Fm-3m InTe(100) on I4/mmm SnF4(001) by r2SCAN+rVV10 with HSE06 band edges (remark: this method failed a lab check: a barrier's change between two metals on one substrate) => electron barrier 0.507 eV, hole barrier 5.04 eV
FeAl₃Si₂(001) (Pbcn) on zinc telluride (100) (F4̄3m) by r2SCAN+rVV10 => shortest distance across 2.44 Å, interface dipole 0.891 eV
P4/mmm MnPt(110) on Pnma SrV2O6(100) by r2SCAN+rVV10 => shortest distance across 1.86 Å, interface dipole -1.94 eV
Cmcm TiSi2(010) on R-3c InF3(11-20), fit 2 by r2SCAN+rVV10 => shortest distance across 1.82 Å, interface dipole -2.55 eV
barium metasilicate (001) (P2₁2₁2₁) on zinc sulfide (110) (F4̄3m) by r2SCAN+rVV10 => work of separation 0.873 J/m², shortest distance across 2.01 Å, interface dipole -2.33 eV
niobium diantimonide (001) (C2/m) on zinc sulfide (100) (F4̄3m), lattice match 2 by r2SCAN+rVV10 (remark: this method failed a lab check: work of separation) => work of separation 1.84 J/m²
ThCaB₂N₄ (R32) by r2SCAN meta-GGA => bulk modulus 158 GPa
P31c Si3N4(10-10) on P63/mmc WS2(0001) by r2SCAN+rVV10 with HSE06 band edges => valence offset (film less substrate) -0.162 eV, conduction offset (film less substrate) 4.48 eV
MoS2 on PtTe2 by r2SCAN+rVV10 with HSE06 band edges (remark: this method failed a lab check: barrier for holes) => hole barrier from the lower sheet into the upper 1.61 eV
hafnium oxide (110) (Pca2₁) on barium titanate (110) (P4mm) by r2SCAN+rVV10 => work of separation 2.04 J/m², shortest distance across 1.94 Å, interface dipole 0.778 eV
magnesium(0001) (P6₃/mmc) on beryllium(0001) (P6₃/mmc) by r2SCAN+rVV10 => work of separation 2.02 J/m², shortest distance across 2.44 Å, contact potential -1.60 eV
potassium chloride (100) (Fm3̄m) on tin disulfide (0001) (P3̄m1) by r2SCAN+rVV10 => work of separation 0.211 J/m², shortest distance across 3.49 Å, interface dipole -0.0651 eV
sodium bismuthate (0001) (R3̄) on molybdenum disulfide (0001) (P6₃/mmc) by r2SCAN+rVV10 => work of separation 0.327 J/m², shortest distance across 2.99 Å, interface dipole -0.693 eV
sodium chloride (100) (Fm3̄m) on top of arsenic telluride (001) (C2/m), lattice match 2 by r2SCAN+rVV10 with HSE06 band edges => valence offset (film less substrate) -2.80 eV, conduction offset (film less substrate) 3.22 eV
D023 ZrAl3 (I4/mmm) by r2SCAN meta-GGA => shear modulus 91 GPa, Young's modulus 214 GPa; vs experiment: Young's modulus = 196 GPa (tetragonal)
HoRh(110) (Pm3̄m) on cadmium fluoride (110) (Fm3̄m), lattice match 2 by r2SCAN+rVV10 (remark: this method failed a lab check: work of separation) => work of separation 2.56 J/m²
barium zirconate (100) (Pm3̄m) on lead zirconate (001) (Pbam) by r2SCAN+rVV10 => work of separation 2.69 J/m², shortest distance across 2.10 Å, interface dipole -1.69 eV
β-(Al₀.₁₂₅Ga₀.₈₇₅)₂O₃/β-AlGaO₃ heterojunction grown on β-Ga₂O₃(010) by a dielectric-dependent hybrid with spin–orbit coupling => electron barrier from the first layer into the second 0.825 eV, calculated first layer's gap 5.24 eV, calculated second layer's gap 6.12 eV
hydrogen in aluminum at 600 K by r2SCAN meta-GGA => free energy of segregation to grain boundaries -0.218 eV, segregation energy at the deepest site -0.359 eV, volume added per dissolved atom 4.23 Å³
Ibam SiS2(100) on P63/mmc MoS2(0001) by r2SCAN+rVV10 with HSE06 band edges => valence offset (film less substrate) -1.26 eV, conduction offset (film less substrate) 1.17 eV
I4/mmm In(110) on C2/c Al2Ge2O7(110) by r2SCAN+rVV10 with HSE06 band edges (remark: this method failed a lab check: a barrier's change between two metals on one substrate) => electron barrier 1.47 eV, hole barrier 4.18 eV
molybdenum disulfide (0001) (P6₃/mmc) on top of zirconia(111) (Fm3̄m) by r2SCAN+rVV10 with HSE06 band edges => valence offset (film less substrate) 2.23 eV, conduction offset (film less substrate) -1.32 eV
dihafnium sulfide (0001) (P6₃/mmc)/magnesium oxide (100) (Fm3̄m) interface by r2SCAN+rVV10 with HSE06 band edges (remark: this method failed a lab check: a barrier's change between two metals on one substrate) => electron barrier 2.05 eV, hole barrier 4.65 eV
lithium zinc phosphide (110) (F4̄3m) on top of gallium arsenide (110) (F4̄3m) by r2SCAN+rVV10 with HSE06 band edges => valence offset (film less substrate) -0.140 eV, conduction offset (film less substrate) 0.406 eV
GaAsSb (Sb fraction 0.4375)/In₀.₁₈₇₅Al₀.₅₆₂₅Ga₀.₂₅As heterojunction grown on GaAs(001) by HSE06 with spin–orbit coupling => electron barrier from the first layer into the second 0.129 eV, hole barrier from the first layer into the second 0.848 eV, calculated first layer's gap 0.866 eV, calculated second layer's gap 1.84 eV
magnesium silicide (110) (Fm3̄m) on Ba₂ZnAs₂(010) (Ibam) by r2SCAN+rVV10 => work of separation 0.659 J/m², shortest distance across 2.80 Å, interface dipole 1.74 eV
potassium zinc fluoride (100) (Pm3̄m) on top of silicon(100) (Fd3̄m) by r2SCAN+rVV10 with HSE06 band edges => valence offset (film less substrate) -4.25 eV, conduction offset (film less substrate) 1.01 eV
indium(110) (I4/mmm)/boron phosphide (110) (F4̄3m) interface by r2SCAN+rVV10 with HSE06 band edges (remark: this method failed a lab check: a barrier's change between two metals on one substrate) => electron barrier 1.35 eV, hole barrier 0.603 eV
R-3m KLaO2(10-14) on Pnma MoO3(100) by r2SCAN+rVV10 with HSE06 band edges => valence offset (film less substrate) 2.24 eV, conduction offset (film less substrate) 4.16 eV
boron nitride (110) (F4̄3m) on silicon carbide (110) (F4̄3m) by r2SCAN+rVV10 => work of separation 1.74 J/m², shortest distance across 1.62 Å, interface dipole 0.130 eV
tin disulfide (0001) (P3̄m1) on top of gallium selenide (0001) (P6̄m2) by r2SCAN+rVV10 with HSE06 band edges => valence offset (film less substrate) -1.71 eV, conduction offset (film less substrate) -1.21 eV
film of vanadium(110) on lithium fluoride (110) (rock salt type) by r2SCAN+rVV10 with HSE06 band edges => electron barrier 4.79 eV